Simulation summary

formula	space group	case	method	remark	result
orthorhombic CaY₅Ag₃	Amm2	-	DFT (LDA)	doubtful: it includes the strain energy of another functional's geometry	formation energy -0.13 eV per atom
monoclinic YBiO₄	P2/c	(001) surface plane, 8.2 Å thick layer	r2SCAN+D3(BJ)	-	ionization energy 7.58 eV
Sr2AsCl	R-3m	(11-20) surface, 8.9 Å film	HISS	-	calculated band gap 1.71 eV
rhombohedral Na₂ZrTeO₆	R-3	substitutional vanadium impurity at the Zr site, 1/4 substitution	DD-RSH-CAM	doubtful	calculated widest gap near the Fermi level 5.030 eV
orthorhombic MgPd₂As	Pnma	-	DFT (PBEsol)	-	formation energy -0.58 eV per atom
tetragonal calcium tungstate	I4₁/amd	(100) surface plane, 7.4 Å thick layer	DFT (PBEsol)	-	surface energy 0.36 J/m²
CsSrF3	R-3c	-	PBE0	-	calculated widest gap near the Fermi level 9.169 eV; calculated gap between filled and empty levels 9.169 eV
FeCo3Pd3	Imm2	(100) surface, 6.6 Å film	DFT (LDA)	-	density of states within about 0.2 eV of the Fermi level 1.126 states/eV per atom; spin polarisation near the Fermi level -71.66 %; largest spin moment on one atom 3.116 μB
cubic cadmium oxide	Fm-3m	substitutional Te impurity at the Cd site (Te_Cd), 1/16 substitution	DFT (PBEsol)	-	density of states within about 0.4 eV of the Fermi level 0.071 states/eV per atom
cubic Ca₃GaN	Pm-3m	neutral Ga-site vacancy (V_Ga), supercell of 35 atoms	DFT (r2SCAN)	-	density of states within about 0.4 eV of the Fermi level 0.615 states/eV per atom
Mg2SeTe	P4/mmm	Sb substituting for Te, 1 in 8	SCAN	doubtful: it includes the strain energy of another functional's geometry	substitution energy 2.34 eV
monoclinic MgCdHgTe₃	Cm	(010) surface plane, 9.2 Å thick layer	HSEsol	-	calculated band gap 2.12 eV